CaCuSe2 (P4/mmm, no. 123) by PBEsol → formation energy per atom -0.89 eV per atom
TiMoN (P3m1, no. 156) by PBE → formation energy per atom -0.83 eV per atom
YZr3B8 (P6/mmm) by PET-OMAD-S (machine-learned potential) → formation energy per atom -0.97 eV per atom
GaSbBP3 (P3m1) by LAK (remark: doubtful: it includes the strain energy of another functional's geometry) → formation energy per atom 0.12 eV per atom
HfZrAlN3 (I4mm, no. 107) by PBEsol → formation energy per atom -1.56 eV per atom
TiTaRhAl (P4mm) by r²SCAN → formation energy per atom -0.48 eV per atom
K2PdF4 (P4/mmm, no. 123) by r²SCAN → formation energy per atom -2.40 eV per atom
HfZrCN (P3m1, no. 156) by MACE-MPA-0 (machine-learned potential) → formation energy per atom -1.29 eV per atom
Hf2ZrC2N (I4mm, no. 107) by PBEsol → formation energy per atom -1.36 eV per atom
B2 ScCu (Pm-3m, no. 221) by PBEsol → formation energy per atom -0.27 eV per atom
TaNbP2 (P4/mmm, no. 123) by vdW-DF-cx → formation energy per atom -0.58 eV per atom
Ag3Pd (Pm-3m, no. 221) by LDA → formation energy per atom -0.05 eV per atom
LaIrSi3 (I4mm) by PET-MAD-S 1.6 (machine-learned potential) → formation energy per atom -0.90 eV per atom
defect chalcopyrite HgAl2S4 by SCAN (remark: doubtful: it includes the strain energy of another functional's geometry) → formation energy per atom -1.03 eV per atom
InBN2 (P-4m2, no. 115) by PBE → formation energy per atom 0.06 eV per atom
MgZn2Se2Te (P3m1) by PBEsol → formation energy per atom -0.73 eV per atom
Ga2AlNAs2 (I-4m2, no. 119) by SCAN (remark: doubtful: it includes the strain energy of another functional's geometry) → formation energy per atom -0.26 eV per atom
W3Nb2 (R-3m, no. 166) by SevenNet-l3i5 (machine-learned potential) → formation energy per atom -0.09 eV per atom
CaCl2 (Fm-3m, no. 225) by PBE+D3 → formation energy per atom -2.55 eV per atom [observed: CaCl2 (deformed rutile, Pnnm): formation enthalpy -796 kJ/mol (298 K)]
NiAs-type VP (P63/mmc) by SevenNet-0 (machine-learned potential) → formation energy per atom -0.83 eV per atom [observed: formation enthalpy -255.2 kJ/mol (298 K, relative to red phosphorus)]
Ga3N2Sb (I-4m2, no. 119) by LDA → formation energy per atom -0.23 eV per atom
Co3NiAl4 (Im-3m, no. 229) by PET-OMat-S (machine-learned potential) → formation energy per atom -0.61 eV per atom
NbTi3N4 (P4/mmm, no. 123) by r²SCAN → formation energy per atom -1.73 eV per atom
Ba2Mg4Sb3As (Cm, no. 8) by PBEsol → formation energy per atom -0.81 eV per atom
TaW2Mo (Pmmm, no. 47) by PBEsol → formation energy per atom -0.11 eV per atom
CsYTe2 (R-3m, no. 166) by LDA → formation energy per atom -1.43 eV per atom
BaAl4 (I4/mmm) by RPBE → formation energy per atom -0.24 eV per atom [observed: formation enthalpy -28 kcal/mol (298 K)]
LiCu2Si (Fm-3m, no. 225) by PBEsol → formation energy per atom -0.25 eV per atom
WIr2Ti (P4/mmm, no. 123) by PBE → formation energy per atom -0.52 eV per atom
Zr2Mo2CN (I-4m2) by PBE (remark: doubtful: it includes the strain energy of another functional's geometry) → formation energy per atom -0.50 eV per atom
TlGaSe2 (I4/mcm, no. 140) by r²SCAN → formation energy per atom -0.68 eV per atom
hexagonal ReB2 by r2SCAN+SOC (remark: doubtful: it includes the strain energy of another functional's geometry) → formation energy per atom -0.43 eV per atom